silicon(IV) selenide (SiSe$_{2}$) (Ibam), at a pressure of 8 GPa by GW (G₀W₀@HSE06) → calculated smallest valence-to-conduction band gap at the same k-point 2.627 eV